Computed values

When a C dangling bond (backed by three C, a C on a Si site of the top layer) with added Br near the interface of SiO2 on the polar faces of 4H-SiC (model 4) (1.1 Å from the SiO2/4H-SiC(0001) Si-face interface (interface 1), on the 4H-SiC side) is calculated with HSE (remark: one site in one model; its depth differs with its charge), the net spin moment (charge state 0) is 0.00 μB, the length of the Br atom's shortest bond, to C (charge state 0) is 1.955 Å and the intrinsic atomic orbital (IAO) charge of the Br atom (charge state 0) is 0.03 e.